Calculated properties

1. tetradymite (Bi14Te13S8), Br-on-S substitution (BrS): a hydrogen-like model (on r2SCAN+rVV10's band mass) (remark: a hydrogen-like estimate) EC − ED (HSE06) 0.00 eV, HSE06 energy separation between the deepest defect level and the nearest band edge 0.00 eV
2. Zr2CrFe3 (space group Amm2): r²SCAN volumetric mass density 7.25 g/cm3, ΔE vs. competing phases 58 meV per atom, cohesive energy per atom 4.90 eV atom⁻¹, DOS at the Fermi level 0.59 per eV per atom